Calculated properties

Mg2Ge(110)/SiC2N4(110) junction, coincidence cell 2 | r2SCAN+rVV10 with HSE06 band edges | valence offset (film less substrate): 2.92 eV | conduction offset (film less substrate): -2.22 eV